DFT results

With DFT-r2SCAN, we obtain for monoclinic Ni2Cu4In7Sn (space group Pm) a volume per atom of 19.3 Å^3/atom. With DFT (LDA), we obtain for monoclinic PbRuO3 (space group P21/m) (under 6 GPa pressure) (remark: doubtful) an electron effective mass of 0.93 mₑ. With DFT-r2SCAN, we obtain for monoclinic GdRhGa (space group C2/m) (remark: doubtful: it includes the strain energy of another functional's geometry) a relative total energy (P-62m phase taken as zero) of 67.16 meV atom⁻¹. Calculations on Sc2IrNi2Pt (space group C2/c) (+3.38% shear strain between [001] and [010]) with DFT-HSE06 yield a DOS within ~0.4 eV of EF of 0.596 states/eV per atom, a strain energy per atom of 4.053 meV atom⁻¹ and a τ of 2.513 GPa.